Computed values

* MoO3 [I-42d], (001) surface: r2SCAN meta-GGA (remark: may be polar) surface energy γ 1.81 J/m2
* Al₃Ir₄CsGe(001) [No. 129]: r2SCAN meta-GGA surface energy γ 0.02 J/m2
* Rb2Ir2Pt2GeSiAs2 [C2], (010) surface: GGA-PBEsol surface energy γ 0.33 J/m2
* Nb₂Ba₂O₇(001) [No. 74]: r2SCAN+rVV10 surface energy γ 1.42 J/m2
* Sc₄YCaO₈(021) [No. 31]: r2SCAN meta-GGA surface energy γ 1.33 J/m2
* Sn₂Ba₃Te₆(112̄0) [No. 167]: r2SCAN meta-GGA surface energy γ 0.25 J/m2
* TcSi(100) [No. 221]: r2SCAN meta-GGA surface energy γ 2.20 J/m2
* Ta3IrAl2 [P6/mmm], (21-30) surface: r2SCAN meta-GGA surface energy γ 2.44 J/m2
* CoReB(011) [No. 62], spin polarisation off: r2SCAN meta-GGA surface energy γ 3.39 J/m2
* Al₂ZrMg(211) [No. 123]: r2SCAN meta-GGA surface energy γ 1.60 J/m2
* ordered Hg₀.₂₅Cd₀.₇₅Te₂(31̄2̄1) [No. 148]: r2SCAN+rVV10 surface energy γ 0.40 J/m2
* Al₂InN₃(110) [No. 36]: r2SCAN meta-GGA surface energy γ 2.05 J/m2
* Ga₂Rh₄ScLi(112̄0) [No. 166]: r2SCAN meta-GGA surface energy γ 1.71 J/m2
* Ni₂MgAs₂(104) [No. 139], spin polarisation off: r2SCAN meta-GGA surface energy γ 0.38 J/m2
* Hg₁₀GeTcSe₄S₈(100) [No. 1]: r2SCAN+rVV10 surface energy γ 0.24 J/m2
* ZnNi₂Ge₃(110) [No. 224], spin polarisation off: r2SCAN meta-GGA surface energy γ 1.18 J/m2